Computed values

## Ca5 Ge3 (space group I4/mcm)
DFT-PBEsol results
formation enthalpy: -0.67 eV per atom

## Ge9 Li4 O20 (space group I4_1/a)
r2SCAN+U results
formation enthalpy: -1.99 eV per atom

## As1 S1 Sc2 (space group P4/mmm)
DFT (r2SCAN) results
formation enthalpy: -1.88 eV per atom

## B2O3 (space group P3121)
DFT (r2SCAN) results
formation enthalpy: -2.50 eV per atom
measured: B2O3 (amorphous): formation enthalpy = -299.84 kcal/mol (298 K, glass)

## Sr2C12HF (space group P-6m2)
DFT (r2SCAN) results
formation enthalpy: -0.49 eV per atom

## Ba1 Br1 K2 Se3 Y1 (space group P2_1/m)
DFT (r2SCAN) results
formation enthalpy: -2.07 eV per atom

## B2 NaF
DFT (r2SCAN) results
formation enthalpy: -2.81 eV per atom
measured: NaF (rocksalt, Fm-3m): formation enthalpy = -576.5 kJ/mol (298 K)

## Re5 Si3 (space group I4/mcm)
DFT (r2SCAN) results
formation enthalpy: -0.11 eV per atom
measured: formation enthalpy = -157.3 kJ/mol, or -0.2038 eV/atom (tetragonal, 298 K, uncertainty 62.8 kJ/mol)

## I3 Nb1 O1 (space group Cm)
r2SCAN+rVV10 results
formation enthalpy: -1.16 eV per atom

## Cd1 Nb6 S8 (space group P-3)
DFT (r2SCAN) results
formation enthalpy: -1.20 eV per atom

## V3N (space group P21)
DFT (r2SCAN) results
formation enthalpy: -0.80 eV per atom

## chalcopyrite AgAlS2 (space group I-42d)
r2SCAN+rVV10 results
formation enthalpy: -0.90 eV per atom

## K3Sr2P (space group P-3m1)
DFT (r2SCAN) results
formation enthalpy: -0.50 eV per atom

## Cu1 Ni6 O12 (space group Imm2)
DFT (r2SCAN) results
formation enthalpy: -0.92 eV per atom

## Co1 Fe1 Si2 Y1 (space group I-4m2)
DFT (r2SCAN) results
formation enthalpy: -0.65 eV per atom

## Ba1 Bi1 In1 O6 Sr1 (space group P2_1)
DFT (r2SCAN) results
formation enthalpy: -2.14 eV per atom

## Ag3Cd2In (space group P2/c)
DFT (r2SCAN) results
formation enthalpy: -0.06 eV per atom

## TaWOsB (space group Cmc21)
DFT-PBEsol results
formation enthalpy: -0.35 eV per atom

## As2 Ba3 O8 (space group R-3m)
DFT (r2SCAN) results
formation enthalpy: -2.52 eV per atom
measured: formation enthalpy = -819 kcal/mol (298 K)

## Ba2 Fe4 O1 S5 (space group P2_1)
DFT (r2SCAN) results
formation enthalpy: -1.33 eV per atom

## TaV3O7 (space group P1)
r2SCAN+U results
formation enthalpy: -2.73 eV per atom

## Ti6PtPb (space group Pmna)
DFT (r2SCAN) results
formation enthalpy: -0.44 eV per atom

## Ba1 O8 Sr2 V2 (space group R-3m)
r2SCAN+rVV10 results
formation enthalpy: -3.19 eV per atom

## 1T-SiTe2 (space group P-3m1)
r2SCAN+rVV10 results
formation enthalpy: 0.04 eV per atom